Calculated properties

crystal & symmetry & system & functional & result & experimental value \\
\hline
monoclinic NbPd$_{2}$Te$_{3}$ & P2$_{1}$/m, no. 11 & - & vdW-DF-cx & volume per atom 23.7 Å3/atom & - \\
Cu7AsS6 & P213 & - & r²SCAN & net spin moment 0.00 μB per atom & - \\
cubic AgS$_{2}$ & Pa$\bar{3}$, no. 205 & - & HSE & net spin moment 0.00 μB per atom & - \\
tetragonal Rb$_{3}$MnBr$_{5}$(100) & I4/mcm, no. 140 & - & r²SCAN & IP 5.64 eV & - \\
monoclinic SbB$_{3}$O$_{6}$ & C2, no. 5 & - & r²SCAN & density 3.76 g/cm3; cohesive energy per atom 6.10 eV atom⁻¹ & - \\
tetragonal EuNiIn$_{5}$ & P4/mmm, no. 123 & Si$_{\mathrm{i}}$ & r²SCAN & relaxation volume Ω$_{rel}$ of an interstitial silicon atom 23.1 Å3; change in total magnetization of the cell upon insertion of one Si atom 0.00 Bohr magnetons & - \\
chalcopyrite MgGeAs$_{2}$(001) & - & - & GGA-PBEsol & γ$_{surf}$ 0.73 J m⁻² & - \\
cubic Ta(111) & Pm$\bar{3}$n, no. 223 & - & r2SCAN+rVV10 & work function φ 3.92 eV & Ta (Im-3m): work function = 4 eV (single crystal, (111) face, linear temperature fit extrapolated to 0 K, thermionic emission) \\
huntite-type YGa3(BO3)4 & R32 & - & HSE & calculated band gap E$_{g}$ 6.77 eV & - \\
rhombohedral La$_{6}$UO$_{12}$ & R$\bar{3}$, no. 148 & - & HSE & calculated minimum direct band gap 3.74 eV & - \\
triclinic Bi$_{7}$WSi$_{8}$O$_{28}$ & P1, no. 1 & - & HSE & calculated band gap E$_{g}$ 2.06 eV & - \\
monoclinic FeCo$_{3}$B$_{4}$ & Pm, no. 6 & - & GGA-PBEsol & bulk modulus B$_{0}$ 325 GPa & - \\
monoclinic Cu$_{2}$ZnSiTe$_{2}$S$_{2}$(100) & C2, no. 5 & - & r2SCAN+rVV10 & E$_{vac}$ − E$_{CBM}$ (semilocal DFT) 3.48 eV; ionisation potential from a semi-local functional 4.62 eV & - \\
trigonal FeVTe$_{2}$(10$\bar{1}$1) & P$\bar{3}$m1, no. 164 & - & r²SCAN & γ$_{surf}$ 0.81 J m⁻² & - \\
CuCo2S4 & Fd-3m & (100) surface & RPBE & DFT (RPBE) adsorption energy for H* -0.15 eV & - \\
hexagonal Ca$_{2}$Ni$_{12}$Si$_{7}$ & P$\bar{6}$, no. 174 & - & r²SCAN & volume per atom 12.6 Å3/atom & - \\
wurtzite-derived Mg$_{2}$SbN$_{3}$ & - & - & r²SCAN & lowest energy change on exchanging the positions of two dissimilar atoms 2.55 eV & - \\
monoclinic Pd$_{5}$S$_{2}$ & C2/c, no. 15 & - & r2SCAN+rVV10 & volume per atom 15.0 Å3/atom & - \\
olivine-type LiScSiO$_{4}$ & - & - & HSE & heat of formation -3.12 eV atom⁻¹ & - \\
tetragonal Co$_{4}$Pt & I4/m, no. 87 & - & r2SCAN+rVV10 & maximum local magnetic moment 2.03 Bohr magnetons; J$_{s}$ 1.59 T; absolute spin polarisation at the Fermi level 73 %; min(E$_{non}$-FM) − E$_{FM}$ 104 meV per magnetic atom & - \\
cubic Lu$_{2}$HgO$_{4}$ & Fd$\bar{3}$m, no. 227 & - & HSE & calculated band gap E$_{g}$ 2.50 eV & - \\
orthorhombic Sn$_{2}$Te$_{2}$Se & Pnma, no. 62 & - & r2SCAN+rVV10 & heat of formation -0.27 eV atom⁻¹ & - \\
orthorhombic ZrGe$_{2}$O$_{6}$ & Pbcn, no. 60 & - & DD-RSH-CAM with spin-orbit coupling & calculated DD-RSH-CAM minimum direct gap minus fundamental gap 0.00 eV & - \\
tetragonal AcSnO(102) & P4/nmm, no. 129 & - & r²SCAN & γ$_{surf}$ 0.67 J m⁻² & - \\
insizwaite (PtBi$_{2}$) & - & - & HSE06 with spin-orbit coupling & calculated band gap E$_{g}$ 0.00 eV & band gap = 0 eV (β, a metal, no gap) \\
Pt3Sn2 & Pnma & (001) surface & r²SCAN & γ$_{surf}$ 0.89 J m⁻² & - \\
Sr2NiWO6 & I4/m & ion: Cu, by: interstitial, directions: 1 & a search for hops corrected in HSE06 (with a learned potential, which alone relaxed some or all structures) & E$_{m}$ (Cu_i, lowest-barrier path, HSE06) 0.623 eV & - \\
Hf3GaC2 & P63/mmc & - & GGA-PBEsol & calculated band gap E$_{g}$ 0.00 eV & - \\
hexagonal Y$_{2}$Fe$_{5}$Ni$_{3}$B$_{2}$ & P6mm, no. 183 & - & r²SCAN & maximum local magnetic moment 2.93 Bohr magnetons; J$_{s}$ 0.00 T; absolute spin polarisation at the Fermi level 0.00 %; min(E$_{non}$-FM) − E$_{FM}$ -12 meV per magnetic atom & - \\
rhombohedral ZnBeS$_{2}$(01$\bar{1}$8) & R3m, no. 160 & - & r2SCAN+rVV10 & γ$_{surf}$ 0.71 J m⁻² & - \\
trigonal SrMg$_{2}$As$_{2}$ & P$\bar{3}$m1, no. 164 & - & r2SCAN+rVV10 & elongation ratio of the Wulff shape 1.08; flatness of the Wulff construction 1; proportion of the equilibrium particle surface occupied by the dominant facet type 89 %; average surface energy γ$_{avg}$ of the Wulff particle 0.69 J m⁻²; formation energy at a particle size of 5 nm -1.008 eV atom⁻¹; sphericity (Wulff construction) 0.837 & - \\
orthorhombic SrPd$_{2}$Al$_{5}$(011) & Immm, no. 71 & - & r²SCAN & γ$_{surf}$ 1.31 J m⁻² & - \\